DFT results

CaAu6Al4 [P-6m2] by r2SCAN → Ca-3d N(EF) per eV per Ca atom 0.40, Au-5d N(EF) per eV per Au atom 0.088, Al-3p N(EF) per eV per Al atom 0.35
Y2Ag3Zn [No. 69] by r2SCAN → Y-4d N(EF) per eV per Y atom 1.26, Ag-4d N(EF) per eV per Ag atom 0.044, Zn-3d N(EF) per eV per Zn atom 0.008
La2Pd2Ge [C2/c] by r2SCAN → La-5d N(EF) per eV per La atom 0.34, La-4f N(EF) per eV per La atom 0.034, Pd-4d N(EF) per eV per Pd atom 0.084, Ge-4s N(EF) per eV per Ge atom 0.012, Ge-4p N(EF) per eV per Ge atom 0.17
Y2Pt2Ga3 [No. 12] by r2SCAN → Y-4d N(EF) per eV per Y atom 0.84, Pt-5d N(EF) per eV per Pt atom 0.26, Ga-4s N(EF) per eV per Ga atom 0.042, Ga-4p N(EF) per eV per Ga atom 0.42